Calculated properties

tetragonal strontium titanium oxide in I4/mcm, #140, scandium incorporated on the titanium sublattice next to sodium incorporated on the strontium sublattice, charge -1, spin 1/2, about C1 symmetry, nucleus: Sc with 6 O at 2.03 to 2.09 Å, part of the defect, 4.32 Å from the atom with the most spin / PBEsol on HSE06 geometries (remark: transition-metal guests' couplings missed their lab check; this charge is never the stable one; some of the distortion may be the host's own) / scandium-45 isotropic hyperfine constant: 1.34 MHz / anisotropic hyperfine constant b of ⁴⁵Sc (A∥ = a + 2b): 1.07 MHz
periclase (magnesia), scandium incorporated on the magnesium sublattice next to gallium incorporated on the magnesium sublattice, charge -1, spin 1/2, about C2v symmetry, nucleus: Sc with 6 O at 2.15 to 2.32 Å, part of the defect and with the most spin / HSE06 (remark: transition-metal guests' couplings missed their lab check; the orbital term is left out, and may be large) / scandium-45 isotropic hyperfine constant: -94.6 MHz / anisotropic hyperfine constant b of ⁴⁵Sc (A∥ = a + 2b): -35.5 MHz
2H-aluminum nitride, vacancy on the aluminum sublattice next to scandium incorporated on the aluminum sublattice, charge -2, spin 1/2, about C1 symmetry, nucleus: Sc with 5 N at 1.93 to 2.72 Å, part of the defect, 4.36 Å from the atom with the most spin / HSE06 (remark: transition-metal guests' couplings missed their lab check) / scandium-45 isotropic hyperfine constant: -0.42 MHz / anisotropic hyperfine constant b of ⁴⁵Sc (A∥ = a + 2b): -0.25 MHz
monoclinic ZrO2 in P21/c, Sc on Zr's site next to interstitial H, charge +1, spin 1/2, about C1 symmetry, nucleus: Sc with 7 O at 2.11 to 2.27 Å and 1 H at 2.28 Å, part of the defect, 2.27 Å from the atom with the most spin / HSE06 (remark: transition-metal guests' couplings missed their lab check; a lower, rearranged state exists) / scandium-45 isotropic hyperfine constant: -10.3 MHz / anisotropic hyperfine constant b of ⁴⁵Sc (A∥ = a + 2b): -0.30 MHz
monoclinic hafnium dioxide in P21/c, #14, scandium incorporated on the hafnium sublattice next to indium incorporated on the hafnium sublattice, charge -1, spin 1/2, about C1 symmetry, nucleus: Sc with 7 O at 2.09 to 2.26 Å, part of the defect, 2.1 Å from the atom with the most spin / PBEsol on HSE06 geometries (remark: transition-metal guests' couplings missed their lab check; a lower, rearranged state exists) / scandium-45 isotropic hyperfine constant: -11.7 MHz / anisotropic hyperfine constant b of ⁴⁵Sc (A∥ = a + 2b): -0.39 MHz
cubic Y2O3 in Ia-3, Sc on Y's site, charge +1, spin 1/2, on the Y site with 6 O at a mean 2.28 Å, about C1 symmetry, nucleus: Sc with 6 O at 2.07 to 2.29 Å, part of the defect, 2.29 Å from the atom with the most spin / r2SCAN on HSE06 geometries (remark: transition-metal guests' couplings missed their lab check) / scandium-45 isotropic hyperfine constant: -12.0 MHz / anisotropic hyperfine constant b of ⁴⁵Sc (A∥ = a + 2b): 0.05 MHz
rutile germanium oxide in P42/mnm, #136, scandium incorporated on the germanium sublattice, charge 0, spin 1/2, about Cs symmetry, nucleus: Sc with 6 O at 1.96 to 2.16 Å, part of the defect, 2.16 Å from the atom with the most spin / DD-PBE0 on HSE06 geometries (remark: transition-metal guests' couplings missed their lab check) / scandium-45 isotropic hyperfine constant: -11.4 MHz / anisotropic hyperfine constant b of ⁴⁵Sc (A∥ = a + 2b): 0.30 MHz
ordered Hf0.5Zr0.5O2 in Pc, #7, tantalum incorporated on the hafnium sublattice next to scandium incorporated on the hafnium sublattice, polar orthorhombic phase, Hf and Zr in alternate (001) planes, charge -1, spin 1/2, about C1 symmetry, nucleus: Sc with 7 O at 2.07 to 2.39 Å, part of the defect, 3.52 Å from the atom with the most spin / r2SCAN on HSE06 geometries (remark: transition-metal guests' couplings missed their lab check) / scandium-45 isotropic hyperfine constant: -0.72 MHz / anisotropic hyperfine constant b of ⁴⁵Sc (A∥ = a + 2b): 0.23 MHz